Within r2SCAN+rVV10, CuCoS2 in R3m is found to have a volume per atom of 14.5 A^3/atom.